Computed values

PET-OMat-S (machine-learned potential) run on orthorhombic Mo1 W1 [#65], +0.8% uniaxial strain along [001] finished: average volume per atom = 16.0 Å³/atom
DFT (PBEsol) run on tetragonal Fe1 Mn1 O6 Sr2 [#123], +1.6% biaxial strain in the (100) plane finished: c = 3.844 Å, ρ_calc = 5.665 g/cm³, mean nearest-neighbour distance = 2.061 Å, shortest Mn–neighbor distance in the first coordination shell = 1.912 Å, d_max from Mn to its first coordination shell = 1.922 Å, perpendicular strain ε⊥ along the (100) normal = -0.964 %
rev-vdW-DF2 run on orthorhombic Ge2 S1 Se1 [#26] finished: average volume per atom = 22.3 Å³/atom
DFT (PBEsol) run on tetragonal Hf1 O4 Zr1 [#115], at 4 GPa finished: (V − V0)/V0 = -1.930 %
PET-OMat-S+D3(BJ) (machine-learned potential) run on InGaSeTe [R3m], -2.4% biaxial strain in the (0001) plane finished: energy relative to the unstrained structure = 8.929 meV atom⁻¹, mean in-plane stress (negative in compression) = -2.119 GPa
GFN1-xTB (tight binding) run on willemite-II Si3N4, -2% uniaxial strain along [111] finished: energy relative to the unstrained structure = 4.323 meV atom⁻¹, σ (uniaxial, tension positive) = -6.671 GPa
GW (G0W0 from PBE) run on orthorhombic Ge1 Se1 Sn1 Te1 [#31], +1.5% uniaxial strain along [100] finished: theoretical direct gap Eg,dir = 0.709 eV
LAK run on fcc Ti, +1.5% biaxial strain in the (110) plane finished: density of electronic states g(E) within roughly 0.2 eV on either side of the Fermi level = 1.437 states/eV per atom, average Fermi velocity = 3.480 10⁵ m/s